Simulation summary

compound  symmetry  case  theory  density of states within about 0.4 eV of the Fermi level [states/eV per atom]
tetragonal Ag1 Au2 Sn1  No. 123  neutral gold-on-silver antisite defect, 32-atom supercell  PBEsol  0.287